First-principles data

Formula	Symmetry	Method	Result
Ag5Ga2Sn	Immm	r²SCAN	electrons per atom (filled shells, Sn 5s) 1.6; band centre from the Fermi level (filled shells, Sn 5s) -6.67 eV; electrons per atom (filled shells, Sn 5p) 2.6; band centre from the Fermi level (filled shells, Sn 5p) -3.75 eV
ordered BaPd$_2$In$_{1.5}$Ga$_{0.5}$	P-4m2	r²SCAN	electrons per atom (filled shells, Ba 5p) 5.9; band centre from the Fermi level (filled shells, Ba 5p) -13.61 eV; electrons per atom (filled shells, Pd 4d) 9.4; band centre from the Fermi level (filled shells, Pd 4d) -2.96 eV; electrons per atom (filled shells, In 5s) 1.4; band centre from the Fermi level (filled shells, In 5s) -5.54 eV
RuSbTe	Pmn21	r²SCAN	electrons per atom (filled shells, Ru 4d) 7.6; band centre from the Fermi level (filled shells, Ru 4d) -2.19 eV; electrons per atom (filled shells, Sb 5s) 1.7; band centre from the Fermi level (filled shells, Sb 5s) -9.35 eV; electrons per atom (filled shells, Sb 5p) 3.1; band centre from the Fermi level (filled shells, Sb 5p) -3.16 eV
Ca4BiSbS	Cmcm	r²SCAN+rVV10	electrons per atom (filled shells, Sb 5p) 4.9; band centre from the valence band top (filled shells, Sb 5p) -1.48 eV; electrons per atom (filled shells, S 3p) 5.4; band centre from the valence band top (filled shells, S 3p) -4.31 eV
HfCr$_2$S$_4$	C2/m	r²SCAN	electrons per atom (filled shells, Cr 3d) 4.7; band centre from the Fermi level (filled shells, Cr 3d) -2.92 eV; electrons per atom (filled shells, Hf 5d) 2.9; electrons per atom (filled shells, S 3p) 4.7; band centre from the Fermi level (filled shells, S 3p) -4.61 eV
Ga$_9$Pd$_3$Y$_2$	C2/c	r²SCAN	electrons per atom (filled shells, Ga 4p) 2.1; band centre from the Fermi level (filled shells, Ga 4p) -4.28 eV
BaNa$_6$I$_8$	Fm-3m	r²SCAN+rVV10	electrons per atom (filled shells, Ba 5p) 6.0; band centre from the valence band top (filled shells, Ba 5p) -11.71 eV; electrons per atom (filled shells, I 5p) 5.7; band centre from the valence band top (filled shells, I 5p) -0.95 eV
Sr2La2CuTi3O12	P4/mmm	r²SCAN+U	electrons per atom (filled shells, Ti 3d) 1.9; band centre from the valence band top (filled shells, Ti 3d) -5.00 eV; electrons per atom (filled shells, O 2p) 5.0; band centre from the valence band top (filled shells, O 2p) -3.88 eV
Ba2Mg2B2TeO10	Cmce	r²SCAN	electrons per atom (filled shells, Te 5p) 1.3; band centre from the valence band top (filled shells, Te 5p) -5.24 eV; electrons per atom (filled shells, O 2p) 5.2; band centre from the valence band top (filled shells, O 2p) -2.41 eV
Sc5Ni2	Ibam	r²SCAN	electrons per atom (filled shells, Sc 3d) 1.9; band centre from the Fermi level (filled shells, Sc 3d) -1.36 eV; electrons per atom (filled shells, Ni 3d) 8.8; band centre from the Fermi level (filled shells, Ni 3d) -2.12 eV
TaNb12Pt3	Pmmm	r²SCAN	electrons per atom (filled shells, Ta 5d) 3.9; band centre from the Fermi level (filled shells, Ta 5d) -1.90 eV; electrons per atom (filled shells, Nb 4d) 4.2; band centre from the Fermi level (filled shells, Nb 4d) -2.16 eV; electrons per atom (filled shells, Pt 5d) 8.7; band centre from the Fermi level (filled shells, Pt 5d) -4.31 eV
C$_8$H$_{10}$Cu$_2$I$_3$NO$_2$	P-1	r²SCAN+rVV10	electrons per atom (filled shells, N 2p) 2.4; band centre from the valence band top (filled shells, N 2p) -7.85 eV; electrons per atom (filled shells, H 1s) 0.6; band centre from the valence band top (filled shells, H 1s) -7.35 eV; electrons per atom (filled shells, Cu 3d) 9.8; band centre from the valence band top (filled shells, Cu 3d) -1.66 eV
TiZr$_3$Hf$_2$N$_6$	C2/m	r²SCAN	electrons per atom (filled shells, Hf 5d) 2.3; band centre from the Fermi level (filled shells, Hf 5d) -4.97 eV; electrons per atom (filled shells, Zr 4d) 2.5; band centre from the Fermi level (filled shells, Zr 4d) -4.26 eV; electrons per atom (filled shells, Ti 3d) 2.5; band centre from the Fermi level (filled shells, Ti 3d) -3.39 eV
ordered Rb$_{0.5}$K$_{1.5}$Te	P-4m2	r²SCAN+rVV10	electrons per atom (filled shells, Rb 4p) 6.0; band centre from the valence band top (filled shells, Rb 4p) -10.69 eV; electrons per atom (filled shells, K 3p) 6.0; band centre from the valence band top (filled shells, K 3p) -13.52 eV; electrons per atom (filled shells, Te 5s) 1.8; band centre from the valence band top (filled shells, Te 5s) -8.67 eV
Lu$_5$Si$_3$B	P6$_3$/mcm	r²SCAN	electrons per atom (filled shells, B 2p) 2.3; band centre from the Fermi level (filled shells, B 2p) -1.66 eV
Bi$_3$LaSe$_6$	P2$_1$/m	r²SCAN+rVV10	electrons per atom (filled shells, Se 4p) 4.6; band centre from the valence band top (filled shells, Se 4p) -2.21 eV
InNa$_2$SbSe$_4$	P2/m	r²SCAN+rVV10	electrons per atom (filled shells, Se 4p) 4.8; band centre from the valence band top (filled shells, Se 4p) -2.52 eV
BiCuS2	R-3m	r²SCAN+rVV10	electrons per atom (filled shells, Bi 6s) 2.0; band centre from the valence band top (filled shells, Bi 6s) -10.12 eV; electrons per atom (filled shells, Bi 6p) 2.1; electrons per atom (filled shells, Cu 3d) 9.7; band centre from the valence band top (filled shells, Cu 3d) -1.43 eV; electrons per atom (filled shells, S 3p) 4.8
Pd$_2$ScYSb$_2$	Pm	r²SCAN	electrons per atom (filled shells, Y 4d) 2.1; band centre from the valence band top (filled shells, Y 4d) -2.99 eV; electrons per atom (filled shells, Sc 3d) 1.8; band centre from the valence band top (filled shells, Sc 3d) -2.52 eV; electrons per atom (filled shells, Pd 4d) 9.3; band centre from the valence band top (filled shells, Pd 4d) -3.99 eV
InPtBa$_2$	Cm	r²SCAN+rVV10	electrons per atom (filled shells, In 5p) 2.6; band centre from the Fermi level (filled shells, In 5p) -2.06 eV
LiPbInBr4	P21/m	r²SCAN+rVV10	electrons per atom (filled shells, Pb 6s) 2.0; band centre from the valence band top (filled shells, Pb 6s) -6.97 eV; electrons per atom (filled shells, Pb 6p) 1.3; electrons per atom (filled shells, In 5s) 1.9; band centre from the valence band top (filled shells, In 5s) -2.11 eV; electrons per atom (filled shells, In 5p) 0.8
α-Sr$_2$GeN$_2$	-	r²SCAN	electrons per atom (filled shells, Ge 4s) 1.3; band centre from the Fermi level (filled shells, Ge 4s) -8.45 eV; electrons per atom (filled shells, Ge 4p) 2.0; band centre from the Fermi level (filled shells, Ge 4p) -3.44 eV; electrons per atom (filled shells, N 2p) 4.5; band centre from the Fermi level (filled shells, N 2p) -2.58 eV
ordered CaMg$_{1.5}$Zn$_{0.5}$	P6$_3$/mmc	r²SCAN	electrons per atom (filled shells, Zn 3d) 10; band centre from the Fermi level (filled shells, Zn 3d) -7.12 eV
AgCuBa$_2$N	P2$_1$/m	r²SCAN+rVV10	electrons per atom (filled shells, Ba 5p) 6.0; band centre from the Fermi level (filled shells, Ba 5p) -13.72 eV; electrons per atom (filled shells, Cu 3d) 9.7; band centre from the Fermi level (filled shells, Cu 3d) -3.17 eV; electrons per atom (filled shells, Ag 4d) 9.9; band centre from the Fermi level (filled shells, Ag 4d) -5.24 eV
La2ZnN2	I4/mmm	r²SCAN	electrons per atom (filled shells, La 5d) 1.8; band centre from the Fermi level (filled shells, La 5d) -2.55 eV; electrons per atom (filled shells, La 4f) 0.2; band centre from the Fermi level (filled shells, La 4f) -2.34 eV; electrons per atom (filled shells, Zn 3d) 9.9; band centre from the Fermi level (filled shells, Zn 3d) -7.69 eV
GaSc$_6$Te$_5$	C2/m	r²SCAN+rVV10	electrons per atom (filled shells, Sc 3d) 1.9; band centre from the Fermi level (filled shells, Sc 3d) -2.63 eV; electrons per atom (filled shells, Ga 4s) 1.3; band centre from the Fermi level (filled shells, Ga 4s) -6.60 eV; electrons per atom (filled shells, Ga 4p) 2.8; band centre from the Fermi level (filled shells, Ga 4p) -1.78 eV
Ra$_2$LaC$_3$O$_9$F	P2$_1$/m	r²SCAN	electrons per atom (filled shells, La 5d) 1.1; band centre from the valence band top (filled shells, La 5d) -3.93 eV; electrons per atom (filled shells, La 4f) 0.2; band centre from the valence band top (filled shells, La 4f) -2.50 eV; electrons per atom (filled shells, C 2p) 1.4; band centre from the valence band top (filled shells, C 2p) -5.93 eV
C6H12PON3	R3m	r²SCAN+rVV10	electrons per atom (filled shells, C 2p) 2.9; band centre from the valence band top (filled shells, C 2p) -6.07 eV; electrons per atom (filled shells, H 1s) 0.6; band centre from the valence band top (filled shells, H 1s) -5.98 eV; electrons per atom (filled shells, P 3p) 1.7; band centre from the valence band top (filled shells, P 3p) -5.52 eV
TaMoS4	Cmm2	r²SCAN+rVV10	electrons per atom (filled shells, Ta 5d) 3.8; electrons per atom (filled shells, Mo 4d) 5.1; band centre from the valence band top (filled shells, Mo 4d) -2.89 eV; electrons per atom (filled shells, S 3p) 4.3; band centre from the valence band top (filled shells, S 3p) -3.15 eV
K4Au2IBr	P2/m	r²SCAN+rVV10	electrons per atom (filled shells, Br 4p) 5.8; band centre from the valence band top (filled shells, Br 4p) -1.61 eV
ordered Rb$_{0.25}$Li$_{0.75}$NO$_3$	R32	r²SCAN	electrons per atom (filled shells, Rb 4p) 6.0; band centre from the valence band top (filled shells, Rb 4p) -8.58 eV; electrons per atom (filled shells, N 2p) 1.8; band centre from the valence band top (filled shells, N 2p) -8.01 eV; electrons per atom (filled shells, O 2p) 4.5; band centre from the valence band top (filled shells, O 2p) -3.38 eV
C$_{15}$H$_{18}$ClNO	P-1	r²SCAN+rVV10	electrons per atom (filled shells, C 2p) 2.8; band centre from the valence band top (filled shells, C 2p) -4.74 eV; electrons per atom (filled shells, H 1s) 0.7; band centre from the valence band top (filled shells, H 1s) -5.04 eV; electrons per atom (filled shells, O 2p) 4.3; band centre from the valence band top (filled shells, O 2p) -3.87 eV